{"formula": "Al-terminated (111) surface of CsCl-type NiAl with one C adatom per supercell", "case": "periodic surface cell of 128 Å²", "xc": "r²SCAN", "mean interatomic distance of bonded Al–C pairs linking added atoms and substrate [Å]": 2.04, "mean interatomic distance of bonded Ni–C pairs linking added atoms and substrate [Å]": 1.84}